Computed values

Task: estimate the LDA result for hexagonal Ta2MoS4Se2 (space group P-6m2) ((0001) in-plane biaxial strain of +3%, no out-of-plane cell relaxation).
Answer: calculated energy gap 0.00 eV

Task: estimate the HSE result for orthorhombic HfPb intermetallic (space group Cmcm).
Answer: calculated energy gap 0.00 eV